* α-quartz SiO2(10-10) with 7.6 vicinal silanols per nm², Si atom (in C3H9Si; bonded to 3 C, and to O of the surface) of the adsorbed product of the step O-H* + SiMe3(NMe2) → O-SiMe3* + HNMe2, coverage = 0.76/nm2: HSE06 ΔSCF on r2SCAN+rVV10 geometries (remark: not checked against measurements; the product may have lower forms) binding-energy shift ΔEB of the Si 2p3/2 level from that of Si bound to N and 3 C in gaseous (CH3)3SiN(CH3)2 0.70 eV